Simulation summary

1. amorphous InGaZnO$_4$ quenched at 270 K/ps, O atom (bonded to 1 In, 1 Ga and 1 Zn; 2.69 Å from the defect) at an O vacancy holding one H (charge -1; as H on metal; the missing O was bonded to 2 In, 1 Ga and 1 Zn; nearest metals Ga at 1.8 Å, Zn at 1.9 Å, In at 2.3 Å, In at 3.5 Å and In at 3.6 Å): DFT-r2SCAN (remark: not checked against measurements; a learned potential made the glass; metals trap two of the electrons, and in HSE06 such forms are almost never as stable as charge +1; includes a lasting rearrangement of the glass; without the cell's charged background, about 0.2 eV higher per unit of positive charge; with the core hole its sign may differ) initial-state O 1s binding-energy shift (relative to its element's mean in the defect-free film) -0.31 eV, initial-state O 1s binding-energy shift (relative to the same atom without the defect) -0.04 eV